Calculated properties

compound & space group & system & method & remark & D(E) averaged from about 0.2 eV below to about 0.2 eV above EF [states/eV per atom] \\
\hline
Heusler HfPd2Al & - & (110) surface plane, thickness t = 9.0 Å & r2SCAN meta-GGA & - & 0.523 \\
CaPdGa2Ge & I4mm & (100) surface plane, thickness t = 4.1 Å & r2SCAN meta-GGA & doubtful & 0.425 \\